Relaxed structures from a DFT study of the etch step *RuF + *F → RuF2(g) (the Ru is an adatom, and takes F from the terrace) on RuAl(110) with 4.0 F per nm² on its terrace

They can include metastable forms and reference structures, such as a clean host or a free molecule. Learned potentials proposed many of the starting structures, and made any amorphous part.

A slab (Al32F5Ru33), relaxed in r2SCAN+rVV10 with the first 32 atoms held:
70
Lattice="11.9071 0 0 -5.9535 8.4196 0 0 0 22.5" pbc="T T F"
Al 1.488 0 6
Al 4.465 0 6
Al 7.442 0 6
Al 10.419 0 6
Ru 0 2.105 6
Ru 2.977 2.105 6
Ru 5.954 2.105 6
Ru 8.93 2.105 6
Al -1.488 4.21 6
Al 1.488 4.21 6
Al 4.465 4.21 6
Al 7.442 4.21 6
Ru -2.977 6.315 6
Ru 0 6.315 6
Ru 2.977 6.315 6
Ru 5.954 6.315 6
Ru 0 0 8.105
Ru 2.977 0 8.105
Ru 5.954 0 8.105
Ru 8.93 0 8.105
Al -1.488 2.105 8.105
Al 1.488 2.105 8.105
Al 4.465 2.105 8.105
Al 7.442 2.105 8.105
Ru -2.977 4.21 8.105
Ru 0 4.21 8.105
Ru 2.977 4.21 8.105
Ru 5.954 4.21 8.105
Al -4.465 6.315 8.105
Al -1.488 6.315 8.105
Al 1.488 6.315 8.105
Al 4.465 6.315 8.105
Al -1.547 4.193 10.105
Al 1.471 4.221 10.122
Al 4.542 4.21 10.099
Al -4.468 8.415 10.141
Al -1.49 8.412 10.141
Al 10.402 0.009 10.166
Ru 0.009 2.127 10.241
Ru 5.949 2.088 10.23
Ru 8.919 2.09 10.19
Al 7.447 4.202 10.167
Ru -2.981 6.31 10.228
Al 1.505 8.415 10.183
Ru 2.967 2.127 10.271
Ru -0.009 6.295 10.252
Ru 2.997 6.287 10.32
Ru 5.956 6.333 10.283
Ru 0.031 0.096 12.202
Ru 2.978 0.124 12.195
Ru 8.924 4.111 12.225
Ru 3.029 4.195 12.183
Ru 5.987 4.194 12.195
Ru -0.078 4.264 12.232
Ru -0.057 8.316 12.218
Ru 8.981 0.046 12.274
Al 7.443 2.029 12.31
Al 10.398 2.118 12.272
Al 1.459 2.132 12.428
Al 4.526 2.108 12.369
Al -4.409 6.346 12.371
Al -1.584 6.327 12.367
Al 1.473 6.375 12.389
Al 4.535 6.282 12.492
F 5.912 2.268 13.653
F -3.04 6.103 13.674
F 6.165 6.127 13.651
Ru 1.533 4.259 13.938
F 3.72 7.013 13.876
F 1.517 4.418 15.792

A slab (Al32F5Ru33, net moment 1.9 μB), relaxed in r2SCAN+rVV10 with the first 32 atoms held:
70
Lattice="11.9071 0 0 -5.9535 8.4196 0 0 0 22.5" pbc="T T F"
Al 1.488 0 6
Al 4.465 0 6
Al 7.442 0 6
Al 10.419 0 6
Ru 0 2.105 6
Ru 2.977 2.105 6
Ru 5.954 2.105 6
Ru 8.93 2.105 6
Al -1.488 4.21 6
Al 1.488 4.21 6
Al 4.465 4.21 6
Al 7.442 4.21 6
Ru -2.977 6.315 6
Ru 0 6.315 6
Ru 2.977 6.315 6
Ru 5.954 6.315 6
Ru 0 0 8.105
Ru 2.977 0 8.105
Ru 5.954 0 8.105
Ru 8.93 0 8.105
Al -1.488 2.105 8.105
Al 1.488 2.105 8.105
Al 4.465 2.105 8.105
Al 7.442 2.105 8.105
Ru -2.977 4.21 8.105
Ru 0 4.21 8.105
Ru 2.977 4.21 8.105
Ru 5.954 4.21 8.105
Al -4.465 6.315 8.105
Al -1.488 6.315 8.105
Al 1.488 6.315 8.105
Al 4.465 6.315 8.105
Al -1.535 4.189 10.109
Al 1.467 4.214 10.137
Al 4.531 4.208 10.102
Al -4.448 8.396 10.102
Al -1.463 8.396 10.131
Al 10.362 0.002 10.152
Ru 5.943 2.095 10.234
Ru 8.919 2.097 10.187
Al 7.45 4.198 10.161
Ru -2.98 6.307 10.241
Ru -0.004 6.293 10.237
Al 1.498 8.418 10.191
Ru 0.016 2.098 10.263
Ru 2.966 2.105 10.292
Ru 2.992 6.284 10.314
Ru 5.952 6.348 10.318
Ru 0.032 0.109 12.149
Ru 2.983 0.173 12.165
Ru 8.931 4.138 12.231
Ru 3.026 4.202 12.206
Ru 5.996 4.231 12.191
Ru -0.057 8.34 12.233
Ru 8.966 0.051 12.284
Al 7.448 2.056 12.301
Al 10.364 2.131 12.283
Ru -0.09 4.261 12.258
Al 4.556 2.151 12.391
Al -4.393 6.384 12.4
Al -1.567 6.352 12.364
Al 1.454 6.367 12.367
Al 1.451 2.175 12.479
Al 4.514 6.288 12.517
F 5.946 2.266 13.667
F -3.027 6.119 13.68
F 6.185 6.097 13.662
F 3.756 7.056 13.903
Ru 1.54 4.302 13.982
F 1.54 4.417 15.841

A slab (Al32F5Ru33), relaxed in r2SCAN+rVV10 with the first 32 atoms held:
70
Lattice="11.9071 0 0 -5.9535 8.4196 0 0 0 22.5" pbc="T T F"
Al 1.488 0 6
Al 4.465 0 6
Al 7.442 0 6
Al 10.419 0 6
Ru 0 2.105 6
Ru 2.977 2.105 6
Ru 5.954 2.105 6
Ru 8.93 2.105 6
Al -1.488 4.21 6
Al 1.488 4.21 6
Al 4.465 4.21 6
Al 7.442 4.21 6
Ru -2.977 6.315 6
Ru 0 6.315 6
Ru 2.977 6.315 6
Ru 5.954 6.315 6
Ru 0 0 8.105
Ru 2.977 0 8.105
Ru 5.954 0 8.105
Ru 8.93 0 8.105
Al -1.488 2.105 8.105
Al 1.488 2.105 8.105
Al 4.465 2.105 8.105
Al 7.442 2.105 8.105
Ru -2.977 4.21 8.105
Ru 0 4.21 8.105
Ru 2.977 4.21 8.105
Ru 5.954 4.21 8.105
Al -4.465 6.315 8.105
Al -1.488 6.315 8.105
Al 1.488 6.315 8.105
Al 4.465 6.315 8.105
Al -1.557 4.209 10.1
Al 1.505 4.197 10.122
Al 4.526 4.2 10.097
Al 1.481 8.397 10.147
Al 1.504 0.004 10.185
Ru 2.98 2.125 10.229
Ru 5.965 2.083 10.233
Al 7.429 4.195 10.163
Ru -2.983 6.321 10.189
Ru 0.007 6.28 10.243
Ru 2.975 6.284 10.239
Ru 5.964 6.333 10.23
Al -1.492 8.409 10.181
Al 4.459 8.4 10.154
Ru 8.933 2.088 10.271
Ru -0.021 2.131 10.358
Ru -0.056 0.102 12.227
Ru -0.044 4.216 12.194
Ru 3.076 4.211 12.23
Ru 5.937 4.262 12.211
Ru -3.018 4.392 12.214
Ru 0.031 8.357 12.238
Ru 2.923 8.365 12.197
Al 4.5 2.076 12.301
Al -4.528 6.434 12.33
Al -1.473 6.358 12.305
Al 4.456 6.384 12.313
Ru -2.945 8.409 12.294
Al 1.596 2.068 12.386
Al 7.419 2.198 12.364
Al 1.506 6.321 12.379
Al 10.256 2.234 12.537
F 5.988 1.994 13.619
F 5.877 6.201 13.62
F 8.691 1.918 13.694
F -0.68 1.49 13.819
Ru 1.473 4.189 13.933
F 1.476 3.981 15.782

A slab (Al32F5Ru33), relaxed in r2SCAN+rVV10 with the first 32 atoms held:
70
Lattice="11.9071 0 0 -5.9535 8.4196 0 0 0 22.5" pbc="T T F"
Al 1.488 0 6
Al 4.465 0 6
Al 7.442 0 6
Al 10.419 0 6
Ru 0 2.105 6
Ru 2.977 2.105 6
Ru 5.954 2.105 6
Ru 8.93 2.105 6
Al -1.488 4.21 6
Al 1.488 4.21 6
Al 4.465 4.21 6
Al 7.442 4.21 6
Ru -2.977 6.315 6
Ru 0 6.315 6
Ru 2.977 6.315 6
Ru 5.954 6.315 6
Ru 0 0 8.105
Ru 2.977 0 8.105
Ru 5.954 0 8.105
Ru 8.93 0 8.105
Al -1.488 2.105 8.105
Al 1.488 2.105 8.105
Al 4.465 2.105 8.105
Al 7.442 2.105 8.105
Ru -2.977 4.21 8.105
Ru 0 4.21 8.105
Ru 2.977 4.21 8.105
Ru 5.954 4.21 8.105
Al -4.465 6.315 8.105
Al -1.488 6.315 8.105
Al 1.488 6.315 8.105
Al 4.465 6.315 8.105
Al -1.549 4.199 10.097
Al 1.472 4.197 10.123
Al 4.533 4.209 10.099
Al 1.494 8.397 10.147
Al 1.471 0.003 10.184
Ru -0.003 2.124 10.229
Ru 8.918 2.084 10.234
Al 7.455 4.194 10.163
Ru -2.987 6.332 10.231
Ru 0.001 6.283 10.238
Ru 2.969 6.28 10.243
Ru 5.959 6.32 10.189
Al -1.479 8.398 10.154
Al 4.469 8.409 10.181
Ru 5.949 2.088 10.271
Ru 2.998 2.131 10.358
Ru 3.033 0.109 12.223
Ru -0.102 4.213 12.231
Ru 3.02 4.219 12.195
Ru -2.958 4.265 12.21
Ru 5.995 4.399 12.212
Ru 0.056 8.368 12.199
Ru 2.942 8.359 12.237
Al 10.385 2.074 12.3
Al -4.399 6.438 12.331
Al -1.479 6.39 12.314
Al 4.446 6.362 12.307
Ru 5.924 8.41 12.295
Al 1.379 2.071 12.388
Al 7.465 2.205 12.364
Al 1.468 6.323 12.376
Al 4.63 2.241 12.537
F 8.901 2.001 13.618
F -2.885 6.198 13.621
F 6.197 1.918 13.695
F 3.661 1.493 13.818
Ru 1.501 4.189 13.933
F 1.496 3.978 15.782

A slab (Al32F5Ru33, net moment 0.2 μB), relaxed in r2SCAN+rVV10 with the first 32 atoms held:
70
Lattice="11.9071 0 0 -5.9535 8.4196 0 0 0 22.5" pbc="T T F"
Al 1.488 0 6
Al 4.465 0 6
Al 7.442 0 6
Al 10.419 0 6
Ru 0 2.105 6
Ru 2.977 2.105 6
Ru 5.954 2.105 6
Ru 8.93 2.105 6
Al -1.488 4.21 6
Al 1.488 4.21 6
Al 4.465 4.21 6
Al 7.442 4.21 6
Ru -2.977 6.315 6
Ru 0 6.315 6
Ru 2.977 6.315 6
Ru 5.954 6.315 6
Ru 0 0 8.105
Ru 2.977 0 8.105
Ru 5.954 0 8.105
Ru 8.93 0 8.105
Al -1.488 2.105 8.105
Al 1.488 2.105 8.105
Al 4.465 2.105 8.105
Al 7.442 2.105 8.105
Ru -2.977 4.21 8.105
Ru 0 4.21 8.105
Ru 2.977 4.21 8.105
Ru 5.954 4.21 8.105
Al -4.465 6.315 8.105
Al -1.488 6.315 8.105
Al 1.488 6.315 8.105
Al 4.465 6.315 8.105
Al -1.546 4.199 10.098
Al 1.471 4.196 10.13
Al 4.532 4.207 10.099
Al 1.496 8.395 10.145
Al 1.472 0.003 10.183
Ru -0.003 2.122 10.227
Ru 8.918 2.082 10.237
Al 7.456 4.193 10.163
Ru -2.988 6.332 10.23
Ru 0.003 6.285 10.237
Ru 2.969 6.28 10.244
Ru 5.959 6.318 10.19
Al -1.483 8.398 10.153
Al 4.47 8.408 10.178
Ru 5.95 2.085 10.277
Ru 2.996 2.131 10.357
Ru 3.029 0.11 12.225
Ru -0.108 4.221 12.239
Ru 3.027 4.222 12.201
Ru -2.959 4.263 12.214
Ru 5.996 4.391 12.215
Ru 0.053 8.369 12.199
Ru 2.948 8.356 12.24
Al 10.385 2.081 12.303
Al -4.405 6.436 12.327
Al -1.488 6.392 12.309
Al 4.456 6.36 12.302
Ru 5.923 8.415 12.293
Al 1.375 2.087 12.386
Al 7.467 2.199 12.368
Al 1.465 6.318 12.373
Al 4.624 2.236 12.54
F 8.898 1.986 13.622
F -2.907 6.202 13.618
F 6.195 1.913 13.695
F 3.657 1.491 13.823
Ru 1.513 4.197 13.946
F 1.502 4.022 15.8

A slab (Al32F5Ru33, net moment 0.3 μB), relaxed in r2SCAN+rVV10 with the first 32 atoms held:
70
Lattice="11.9071 0 0 -5.9535 8.4196 0 0 0 22.5" pbc="T T F"
Al 1.488 0 6
Al 4.465 0 6
Al 7.442 0 6
Al 10.419 0 6
Ru 0 2.105 6
Ru 2.977 2.105 6
Ru 5.954 2.105 6
Ru 8.93 2.105 6
Al -1.488 4.21 6
Al 1.488 4.21 6
Al 4.465 4.21 6
Al 7.442 4.21 6
Ru -2.977 6.315 6
Ru 0 6.315 6
Ru 2.977 6.315 6
Ru 5.954 6.315 6
Ru 0 0 8.105
Ru 2.977 0 8.105
Ru 5.954 0 8.105
Ru 8.93 0 8.105
Al -1.488 2.105 8.105
Al 1.488 2.105 8.105
Al 4.465 2.105 8.105
Al 7.442 2.105 8.105
Ru -2.977 4.21 8.105
Ru 0 4.21 8.105
Ru 2.977 4.21 8.105
Ru 5.954 4.21 8.105
Al -4.465 6.315 8.105
Al -1.488 6.315 8.105
Al 1.488 6.315 8.105
Al 4.465 6.315 8.105
Al -1.554 4.206 10.099
Al 1.507 4.196 10.129
Al 4.522 4.198 10.099
Al 1.479 8.396 10.146
Al 1.505 0.002 10.183
Ru 2.979 2.121 10.225
Ru 5.965 2.082 10.236
Al 7.427 4.193 10.163
Ru -2.983 6.318 10.19
Ru 0.007 6.28 10.244
Ru 2.974 6.286 10.237
Ru 5.964 6.332 10.231
Al -1.492 8.407 10.18
Al 4.46 8.398 10.151
Ru 8.934 2.086 10.278
Ru -0.019 2.128 10.359
Ru -0.053 0.11 12.225
Ru -0.049 4.222 12.202
Ru 3.081 4.222 12.24
Ru 5.936 4.265 12.214
Ru -3.019 4.393 12.214
Ru 0.029 8.359 12.243
Ru 2.926 8.37 12.197
Al 4.498 2.085 12.302
Al -4.525 6.438 12.326
Al -1.478 6.363 12.301
Al 4.463 6.39 12.31
Ru -2.946 8.417 12.293
Al 1.603 2.09 12.387
Al 7.417 2.2 12.367
Al 1.509 6.321 12.373
Al 10.258 2.239 12.543
F 5.989 1.982 13.621
F 5.881 6.203 13.618
F 8.691 1.917 13.695
F -0.678 1.492 13.823
Ru 1.46 4.204 13.95
F 1.472 4.046 15.806

A slab (Al32F3Ru32, net moment 1.2 μB), relaxed in r2SCAN+rVV10 with the first 32 atoms held:
67
Lattice="11.9071 0 0 -5.9535 8.4196 0 0 0 22.5" pbc="T T F"
Al 1.488 0 6
Al 4.465 0 6
Al 7.442 0 6
Al 10.419 0 6
Ru 0 2.105 6
Ru 2.977 2.105 6
Ru 5.954 2.105 6
Ru 8.93 2.105 6
Al -1.488 4.21 6
Al 1.488 4.21 6
Al 4.465 4.21 6
Al 7.442 4.21 6
Ru -2.977 6.315 6
Ru 0 6.315 6
Ru 2.977 6.315 6
Ru 5.954 6.315 6
Ru 0 0 8.105
Ru 2.977 0 8.105
Ru 5.954 0 8.105
Ru 8.93 0 8.105
Al -1.488 2.105 8.105
Al 1.488 2.105 8.105
Al 4.465 2.105 8.105
Al 7.442 2.105 8.105
Ru -2.977 4.21 8.105
Ru 0 4.21 8.105
Ru 2.977 4.21 8.105
Ru 5.954 4.21 8.105
Al -4.465 6.315 8.105
Al -1.488 6.315 8.105
Al 1.488 6.315 8.105
Al 4.465 6.315 8.105
Al -1.427 4.172 10.141
Al 7.378 4.162 10.11
Al 4.405 8.376 10.117
Ru 2.97 2.095 10.196
Ru 5.949 2.09 10.24
Al 1.507 4.201 10.204
Al 4.453 4.198 10.173
Ru -0.002 6.301 10.198
Ru 2.971 6.303 10.192
Al -4.404 8.385 10.153
Al -1.477 8.403 10.193
Al 1.478 8.404 10.161
Ru 0.008 2.049 10.288
Ru 8.934 2.116 10.27
Ru -2.976 6.251 10.277
Ru 5.96 6.328 10.256
Ru -0.076 0.319 12.135
Ru -3.046 4.498 12.119
Ru 5.962 4.265 12.208
Ru 2.947 8.358 12.217
Ru 3.003 0.002 12.278
Al 4.486 2.101 12.295
Ru -0.021 4.146 12.275
Ru 3.055 4.233 12.297
Al 1.49 6.243 12.279
Al 4.46 6.398 12.324
Ru 0.062 8.36 12.266
Al 1.636 2.179 12.4
Al 7.437 2.174 12.369
Al -1.364 6.363 12.357
Al -4.608 6.547 12.421
Al 10.217 2.268 12.474
F 6.054 2.033 13.637
F 8.777 2.047 13.719
F 5.912 6.195 13.667

A slab (Al32F3Ru32, net moment 1.1 μB), relaxed in r2SCAN+rVV10 with the first 32 atoms held:
67
Lattice="11.9071 0 0 -5.9535 8.4196 0 0 0 22.5" pbc="T T F"
Al 1.488 0 6
Al 4.465 0 6
Al 7.442 0 6
Al 10.419 0 6
Ru 0 2.105 6
Ru 2.977 2.105 6
Ru 5.954 2.105 6
Ru 8.93 2.105 6
Al -1.488 4.21 6
Al 1.488 4.21 6
Al 4.465 4.21 6
Al 7.442 4.21 6
Ru -2.977 6.315 6
Ru 0 6.315 6
Ru 2.977 6.315 6
Ru 5.954 6.315 6
Ru 0 0 8.105
Ru 2.977 0 8.105
Ru 5.954 0 8.105
Ru 8.93 0 8.105
Al -1.488 2.105 8.105
Al 1.488 2.105 8.105
Al 4.465 2.105 8.105
Al 7.442 2.105 8.105
Ru -2.977 4.21 8.105
Ru 0 4.21 8.105
Ru 2.977 4.21 8.105
Ru 5.954 4.21 8.105
Al -4.465 6.315 8.105
Al -1.488 6.315 8.105
Al 1.488 6.315 8.105
Al 4.465 6.315 8.105
Al -1.427 4.17 10.141
Al 7.377 4.162 10.11
Al 4.404 8.376 10.117
Ru 2.969 2.097 10.195
Ru 5.949 2.09 10.24
Al 1.506 4.202 10.204
Al 4.454 4.199 10.174
Ru -0.003 6.301 10.198
Ru 2.971 6.303 10.19
Al -4.404 8.387 10.152
Al -1.477 8.404 10.193
Al 1.478 8.403 10.161
Ru 0.007 2.048 10.288
Ru 8.934 2.115 10.269
Ru -2.976 6.251 10.279
Ru 5.96 6.33 10.256
Ru -0.077 0.318 12.135
Ru -3.047 4.498 12.118
Ru 5.961 4.264 12.208
Ru 2.948 8.357 12.218
Ru 3.001 0.002 12.278
Al 4.487 2.097 12.296
Ru -0.022 4.147 12.275
Ru 3.055 4.23 12.298
Al 1.492 6.241 12.278
Al 4.461 6.397 12.322
Ru 0.064 8.358 12.266
Al 1.634 2.179 12.4
Al 7.438 2.174 12.369
Al -1.365 6.363 12.36
Al -4.61 6.544 12.422
Al 10.218 2.268 12.473
F 6.056 2.043 13.638
F 8.778 2.054 13.718
F 5.913 6.19 13.668

A slab (Al32F5Ru33, net moment 0.6 μB), relaxed in r2SCAN+rVV10 with the first 32 atoms held:
70
Lattice="11.9071 0 0 -5.9535 8.4196 0 0 0 22.5" pbc="T T F"
Al 1.488 0 6
Al 4.465 0 6
Al 7.442 0 6
Al 10.419 0 6
Ru 0 2.105 6
Ru 2.977 2.105 6
Ru 5.954 2.105 6
Ru 8.93 2.105 6
Al -1.488 4.21 6
Al 1.488 4.21 6
Al 4.465 4.21 6
Al 7.442 4.21 6
Ru -2.977 6.315 6
Ru 0 6.315 6
Ru 2.977 6.315 6
Ru 5.954 6.315 6
Ru 0 0 8.105
Ru 2.977 0 8.105
Ru 5.954 0 8.105
Ru 8.93 0 8.105
Al -1.488 2.105 8.105
Al 1.488 2.105 8.105
Al 4.465 2.105 8.105
Al 7.442 2.105 8.105
Ru -2.977 4.21 8.105
Ru 0 4.21 8.105
Ru 2.977 4.21 8.105
Ru 5.954 4.21 8.105
Al -4.465 6.315 8.105
Al -1.488 6.315 8.105
Al 1.488 6.315 8.105
Al 4.465 6.315 8.105
Al 1.434 4.219 10.136
Al 4.465 4.194 10.131
Al 7.496 4.22 10.137
Al -4.457 8.414 10.125
Al 1.481 8.414 10.125
Ru -0.001 2.097 10.242
Ru 8.931 2.098 10.242
Al -1.488 4.214 10.164
Ru -2.977 6.325 10.175
Ru 0 6.325 10.175
Al -1.488 8.416 10.203
Al 4.465 8.409 10.204
Ru 2.978 2.115 10.284
Ru 5.952 2.115 10.284
Ru 3.006 6.305 10.256
Ru 5.924 6.305 10.256
Al -1.488 6.431 12.237
Ru -5.792 8.378 12.23
Ru 2.815 8.378 12.23
Al 10.419 1.904 12.288
Al 1.482 2.301 12.331
Al 7.448 2.302 12.331
Ru 3.022 4.248 12.255
Ru 5.908 4.248 12.255
Ru -2.889 4.289 12.267
Ru -0.088 4.289 12.267
Al 1.464 6.194 12.255
Al 7.466 6.194 12.255
Ru -3.096 8.33 12.254
Ru 0.12 8.33 12.254
Al 4.465 1.894 12.415
Al 4.465 6.556 12.531
F -1.488 2.933 13.719
F 1.341 1.358 13.799
F 7.588 1.357 13.799
Ru 4.464 4.194 14.099
F 4.466 2.151 14.218
F 4.465 6.224 14.336

A slab (Al32F5Ru33, net moment 1.5 μB), relaxed in r2SCAN+rVV10 with the first 32 atoms held:
70
Lattice="11.9071 0 0 -5.9535 8.4196 0 0 0 22.5" pbc="T T F"
Al 1.488 0 6
Al 4.465 0 6
Al 7.442 0 6
Al 10.419 0 6
Ru 0 2.105 6
Ru 2.977 2.105 6
Ru 5.954 2.105 6
Ru 8.93 2.105 6
Al -1.488 4.21 6
Al 1.488 4.21 6
Al 4.465 4.21 6
Al 7.442 4.21 6
Ru -2.977 6.315 6
Ru 0 6.315 6
Ru 2.977 6.315 6
Ru 5.954 6.315 6
Ru 0 0 8.105
Ru 2.977 0 8.105
Ru 5.954 0 8.105
Ru 8.93 0 8.105
Al -1.488 2.105 8.105
Al 1.488 2.105 8.105
Al 4.465 2.105 8.105
Al 7.442 2.105 8.105
Ru -2.977 4.21 8.105
Ru 0 4.21 8.105
Ru 2.977 4.21 8.105
Ru 5.954 4.21 8.105
Al -4.465 6.315 8.105
Al -1.488 6.315 8.105
Al 1.488 6.315 8.105
Al 4.465 6.315 8.105
Al 7.403 0.001 10.139
Al 10.368 0.045 10.134
Al 1.555 0.052 10.108
Al 1.46 4.22 10.115
Al 4.454 4.217 10.148
Ru 3.001 2.132 10.243
Al -1.481 4.23 10.165
Al 7.479 4.23 10.156
Ru -2.989 6.322 10.186
Ru 0.001 6.312 10.166
Ru 3.015 6.318 10.243
Al -1.476 8.409 10.208
Ru -0.013 2.101 10.266
Ru 5.934 2.122 10.276
Ru 8.932 2.113 10.289
Ru 5.934 6.368 10.315
Ru 6.01 8.177 12.099
Ru 0.043 4.247 12.227
Al 1.477 6.238 12.222
Al -1.439 6.337 12.232
Ru 2.876 8.381 12.195
Al 1.486 2.019 12.329
Al 7.381 2.32 12.33
Ru 2.923 4.137 12.288
Ru -2.848 4.219 12.262
Ru 5.861 4.29 12.258
Ru -3.047 8.337 12.258
Ru 0.087 8.326 12.283
Al 4.436 1.918 12.438
Al -4.347 6.15 12.358
Al 10.514 1.931 12.48
Al 4.305 6.406 12.64
F 7.353 1.254 13.722
F 0.177 2.173 13.651
F 9.616 2.703 13.798
Ru 4.42 4.114 14.165
F 4.541 2.096 14.266
F 4.29 6.131 14.447

A slab (Al32F5Ru33, net moment 2 μB), relaxed in r2SCAN+rVV10 with the first 32 atoms held:
70
Lattice="11.9071 0 0 -5.9535 8.4196 0 0 0 22.5" pbc="T T F"
Al 1.488 0 6
Al 4.465 0 6
Al 7.442 0 6
Al 10.419 0 6
Ru 0 2.105 6
Ru 2.977 2.105 6
Ru 5.954 2.105 6
Ru 8.93 2.105 6
Al -1.488 4.21 6
Al 1.488 4.21 6
Al 4.465 4.21 6
Al 7.442 4.21 6
Ru -2.977 6.315 6
Ru 0 6.315 6
Ru 2.977 6.315 6
Ru 5.954 6.315 6
Ru 0 0 8.105
Ru 2.977 0 8.105
Ru 5.954 0 8.105
Ru 8.93 0 8.105
Al -1.488 2.105 8.105
Al 1.488 2.105 8.105
Al 4.465 2.105 8.105
Al 7.442 2.105 8.105
Ru -2.977 4.21 8.105
Ru 0 4.21 8.105
Ru 2.977 4.21 8.105
Ru 5.954 4.21 8.105
Al -4.465 6.315 8.105
Al -1.488 6.315 8.105
Al 1.488 6.315 8.105
Al 4.465 6.315 8.105
Al 1.515 0.025 10.121
Al 10.391 0.022 10.145
Al -1.516 4.216 10.102
Al 4.497 4.223 10.13
Al 4.474 0.011 10.157
Al 7.439 0.008 10.204
Ru 0.021 2.115 10.23
Ru 2.956 2.131 10.228
Ru 5.953 2.107 10.18
Ru 8.924 2.1 10.18
Al 1.472 4.227 10.154
Al 7.452 4.216 10.176
Ru -2.989 6.325 10.239
Ru 0.012 6.308 10.24
Ru 2.977 6.307 10.34
Ru 5.957 6.347 10.31
Ru -5.9 8.378 12.143
Ru 2.973 0.026 12.2
Al 10.457 2.02 12.233
Ru 5.961 4.05 12.226
Ru 9.01 4.065 12.229
Ru 9 0.013 12.278
Ru 5.878 0.052 12.273
Al 7.494 2.02 12.285
Al 4.415 2.096 12.267
Ru -0.1 4.205 12.278
Ru 2.958 4.188 12.264
Al -1.509 6.316 12.314
Al 1.468 2.024 12.415
Al 7.515 6.124 12.427
Al 4.535 6.16 12.53
Al 1.394 6.443 12.463
F -2.977 6.525 13.648
F 6.26 6.581 13.677
F 3.768 7.031 13.855
Ru 1.44 4.213 14.113
F 1.455 2.178 14.26
F 1.341 6.226 14.289
